First-principles data

Q: What does GGA-PBEsol give for a neutral nitrogen vacancy (VN) in Hf$_2$CN (R$\bar{3}$m) (28-atom cell)?
A: The electronic DOS in a window of about ±0.4 eV centered on the Fermi energy is 0.217 states/eV per atom.

Q: What does optB88-vdW give for N substituting for C in Sn2CSi (P3m1) (25% N)?
A: The electronic DOS in a window of about ±0.4 eV centered on the Fermi energy is 0.244 states/eV per atom.

Task: estimate the r²SCAN result for rocksalt HfN.
Answer: electronic DOS in a window of about ±0.4 eV centered on the Fermi energy 0.276 states/eV per atom

Q: What does r²SCAN give for Zn substituting for Sn in A15 Nb3Sn (Pm-3n) (25% Zn)?
A: The electronic DOS in a window of about ±0.4 eV centered on the Fermi energy is 1.182 states/eV per atom.

Task: estimate the GGA-PBEsol result for θ-Al2Cu (I4/mcm).
Answer: electronic DOS in a window of about ±0.4 eV centered on the Fermi energy 0.342 states/eV per atom

Q: What does GGA-PBEsol give for In$_6$P$_3$BiSb$_2$ (Cm)?
A: The electronic DOS in a window of about ±0.4 eV centered on the Fermi energy is 0.095 states/eV per atom.

Q: What does WC give for PtZrSiGe (Pmn2$_1$)?
A: The electronic DOS in a window of about ±0.4 eV centered on the Fermi energy is 0.401 states/eV per atom.

Task: estimate the GGA-PBE result for the hafnium silicide HfSi$_2$ (Fddd).
Answer: electronic DOS in a window of about ±0.4 eV centered on the Fermi energy 0.322 states/eV per atom

Task: estimate the r²SCAN+rVV10 result for a cobalt-on-platinum substitution (CoPt) (site 3 of 4) in ordered PtGe$_{0.25}$Si$_{0.75}$ (Pm) (1 in 16).
Answer: electronic DOS in a window of about ±0.4 eV centered on the Fermi energy 0.245 states/eV per atom

Q: What does revPBE give for L12 Ru$_3$Nb?
A: The electronic DOS in a window of about ±0.4 eV centered on the Fermi energy is 1.116 states/eV per atom.

Q: What does GGA-PBE give for the titanium niobium aluminum carbide TiNbAlC (P$\bar{3}$m1)?
A: The electronic DOS in a window of about ±0.4 eV centered on the Fermi energy is 0.353 states/eV per atom.

Task: estimate the r²SCAN result for a neutral Zr vacancy in Zr2Ti3N5 (R-3m) (40-atom cell).
Answer: electronic DOS in a window of about ±0.4 eV centered on the Fermi energy 0.341 states/eV per atom

Q: What does rev-vdW-DF2 give for an antimony-on-tellurium substitution (SbTe) in platinum telluride PtTe (R$\bar{3}$m) (25% Sb)?
A: The electronic DOS in a window of about ±0.4 eV centered on the Fermi energy is 0.525 states/eV per atom.

Q: What does r²SCAN+SOC give for a nitrogen-on-boron substitution (NB) (site 3 of 3) in tantalum boride Ta$_5$B$_6$ (Cmmm) (16.7% N)?
A: The electronic DOS in a window of about ±0.4 eV centered on the Fermi energy is 0.251 states/eV per atom.

Task: estimate the GGA-PBEsol result for beta-Sn (I41/amd).
Answer: electronic DOS in a window of about ±0.4 eV centered on the Fermi energy 0.507 states/eV per atom

Q: What does GGA-PBE give for intermetallic RhCu$_3$Al$_8$ (C2)?
A: The electronic DOS in a window of about ±0.4 eV centered on the Fermi energy is 0.372 states/eV per atom.